DFT results

Pca2_1 ZrO2 (010) slab in vacuum (6 cation layers), polarization axis c, -1.5% applied biaxial strain, adsorbate-free by r²SCAN+rVV10 (remark: not checked against measurements) => mean cation q_Bader (cation layer 1 from the surface, two-face average) 2.59 e, mean cation q_Bader (cation layer 2 from the surface, two-face average) 2.67 e, mean cation q_Bader (cation layer 3 from the surface, two-face average) 2.68 e
reaction Ru(PF3)5(g) + 15/2 N2H4(g) → Ru(s) + 15/2 N2(g) + 5 PH3(g) + 15 HF(g) by ωB97M-V with measured sublimation enthalpies (remark: this method missed its lab check) => heat of reaction at 298 K (ΔH) 3.89 eV
gas-phase reaction Ti(C5Me5)(NH2)3 → Ti(C5Me5)(NH2)2 + NH2 by ωB97M(2)//PBE0-D3(BJ) (remark: not checked against measurements) => ΔH_diss(298 K) of the bond 334.3 kJ/mol
gaseous WF6, name: tungsten hexafluoride by ωB97X-D3(BJ) => charge on the W atom from Hirshfeld population analysis (HPA) 0.99 e, Hirshfeld net atomic charge on each fluorine -0.17 e
amorphous SiO2 with 4.1 OH/nm², reaction O-H* + Ru(EtCp)2 → O-Ru(EtCp)* + EtCpH (Ru(EtCp)2 = bis(ethylcyclopentadienyl)ruthenium) at a full inhibitor layer of trimethoxy(phenyl)silane (bound by SiPh(OMe)3 + H* → SiC8H11O2* + CH4O; 2.1 per nm²), less one molecule per cell,, cell footprint 1.45 nm², gas pressure set to 10 Pa by transition-state theory on r²SCAN+rVV10 (remark: not checked against measurements; one patch of a glass that a learned potential made; the product can fall back, so it assumes a further step that takes 1 s; the reference layer relaxed to a lower form; the slab has a lower form; with estimated vibrations) => log10 of the net rate per site in s⁻¹ at 150 °C, for this reaction in the absence of competing ones -18.5, log10 of the net rate per site in s⁻¹ at 250 °C, for this reaction in the absence of competing ones -17.6, log10 of the net rate per site in s⁻¹ at 350 °C, for this reaction in the absence of competing ones -15.1
4H-SiC, Cl_C–O_i pair, 4H polytype, charge 0, spin 1/2, on the quasi-cubic site of C, about Cs symmetry, nucleus: Si with 4 C at 1.87 to 1.90 Å and 1 Si at 2.59 Å, 2.59 Å from the atom with the most spin, mean of 2 alike by DD-PBE0 on HSE06 geometries => site spin magnetisation (Voronoi-cell integration) 0.058 electrons
alpha-Ge, As_Ge–C_Ge pair, at the measured lattice, charge -1, atom: Ge with 1 C at 1.95 Å and 3 Ge at 2.44 to 2.51 Å, 1.9 Å from the defect by r²SCAN ΔSCF (remark: such values missed their lab check; one k-point can split like atoms by about 0.3 eV) => Ge 2p core-level shift (CLS) referenced to the ideal bulk crystal -0.13 eV, initial-state contribution to the Ge 2p core-level shift relative to the perfect crystal -0.20 eV, final-state relaxation contribution to the Ge 2p BE shift from the perfect-lattice value 0.07 eV
the reaction chain-C6* → 2 CCC* on Si-terminated PtSi(011) (axes b < a < c), chain-C6: a chain of bare carbon atoms by RPBE//rev-vdW-DF2 => energy barrier for the surface reaction from the adsorbed initial state 2.60 eV
electron-induced dipolar dissociation of gaseous PbF4 into F⁻ and PbF3⁺ by r²SCAN-D4//ωB97X-D3(BJ) (remark: not checked against measurements) => thermodynamic threshold (T = 0 K) 10.62 eV
gaseous FeCpCl, name: chloro(cyclopentadienyl)iron by binary-encounter-Bethe (BEB) theory on Hartree-Fock orbitals with an ωB97M-V threshold (remark: not checked against measurements; Hartree-Fock's electronic state may differ from DFT's) => total electron-impact ionization cross section at 70 eV 16.3 Å², total electron-impact ionization cross section at 100 eV 16.0 Å², total electron-impact ionization cross section at 200 eV 12.9 Å², total electron-impact ionization cross section at 500 eV 7.77 Å², total electron-impact ionization cross section at 1000 eV 4.78 Å²
adsorbed Ti(CH3CH(CH2)CH3)I3 on the aluminum-terminated (110) surface of Al3Ti by rev-vdW-DF2 => max. Ti-I bond length (adsorbate) 2.95 Å
one Ru atom on free-standing monolayer 1H-WSe2 with two neighbouring empty Se columns by RPBE on r²SCAN+rVV10 geometries (remark: the same calculation in r2SCAN+rVV10 missed its lab check) => binding strength at the deepest site, measured from the isolated atom (positive if bound) 4.28 eV, saddle-point energy for permeation relative to the free atom -3.92 eV, energy of the lowest-energy site referenced to the adatom on the pristine sheet -2.68 eV, transition-state energy of through-layer migration, adatom on the pristine layer as reference -2.31 eV